Computed values

a single F-for-O substitution in an amorphous oxide with cation composition In:Ga:Zn = 4:2:3 (charge +1, as a fluoride ion, with F bonded to Zn at 2.03 Å, Zn at 2.12 Å, Zn at 2.23 Å, In at 2.47 Å) was studied in DFT-r2SCAN (remark: a learned potential made the glass), where its maximum harmonic wavenumber ν̃_max of the defect atoms, host held fixed equals 302 cm^-1 and its Bader charge q_Bader of that F equals -0.80 e.
Within r2SCAN molecular dynamics, one impact of a neutral 15 eV Ar atom on clean monoclinic HfO2(-111) surface (incident along the normal, aimed at a point 0.1 Å from the highest atom, which is O, on a line that passes 0.10 Å from O at the top and 1.82 Å from Hf 0.9 Å below the top, slab at 0 K) (remark: not checked against measurements; one trajectory, not a mean) is found to have an E_kin(reflected Ar) of 1.26 eV, a fraction of incident energy retained by the reflected Ar of 8.4 %, an exit angle of the scattered Ar from the surface normal of 18 ° and a deflection angle of the reflected Ar from its incoming direction of 162 °.
Within r2SCAN+rVV10, a free-standing (100) slab of polar orthorhombic (Pca21) HfO2 with 6 cation layers (polar c axis, 1×2 surface cell (51 Å²), unpassivated, 2 Al_Hf + 1 V_O per cell, Al in the surface cation layer) (remark: this method missed its lab check; the doped film is only metastable; the doped film is only metastable with the dopants in the middle) is found to have an energy of segregation from the centre of the film (negative if exothermic) of -1.299 eV per Al.
the gas-phase dissociative ionization e⁻ + GeH2(CO) → GeH(CO)⁺ + H + 2 e⁻ was studied in PBE0-D3(BJ)//ωB97X-D3(BJ) (remark: not checked against measurements), where its reaction threshold energy from thermochemistry at 0 K equals 10.50 eV.
Bis(cyclopentadienyl)dimethylhafnium adsorbed on a full inhibitor layer of (dimethylamino)trimethylsilane (bound by SiMe3(NMe2) → SiC5H14N* + ½ H2; 2.0 per nm²) on bare W(110) (1.48 nm² cell) was studied in transition-state theory on optB88-vdW//r2SCAN+rVV10 (remark: not checked against measurements; with estimated vibrations), where its activation energy for molecular desorption from the Arrhenius equation at 250 °C equals 0.70 eV, its log10[k_des,mol (s⁻¹)] at 150 °C equals 9.4, its log10[k_des,mol (s⁻¹)] at 250 °C equals 11.0 and its log10[k_des,mol (s⁻¹)] at 350 °C equals 12.1.
The reaction N-H* + ZrCl4 → N-ZrCl3* + HCl (first ligand exchange) on β-Si3N4 (0001) surface with NH2 and NH densities of 6.0 and 6.0 nm⁻², respectively (A = 1.50 nm² per surface cell) was studied in r2SCAN+rVV10 (remark: other bonds change too), where its zero-point vibrational energy (ZPVE) correction to the barrier height, measured from the adsorbed state equals -0.13 eV and its zero-point vibrational contribution to ΔE_ads in the pre-reaction state equals 0.05 eV.
Within PBEsol on r2SCAN+rVV10 geometries, a freestanding ZnO thin film with (110) surfaces and 5 cation layers derived from the Fm-3m rocksalt structure (clean slab) (remark: not checked against measurements) is found to have an energy of the crystal that it was cut from relative to the bulk wurtzite (P63mc) phase of 226.5 meV per cation.
Within PBE0-D3(BJ), the gas-phase reaction Mo(OEt)6 + NH3 → Mo(NH2)(OEt)5 + EtOH is found to have an imaginary frequency of the transition state (absolute value) of 821 cm^-1, a TS N-H bond distance (cleaving bond) of 1.310 angstrom, a TS Mo-O bond distance (cleaving bond) of 2.274 angstrom, a transition-state O-H bond length (bond being formed) of 1.148 angstrom and a transition-state Mo-N bond length (bond being formed) of 2.183 angstrom.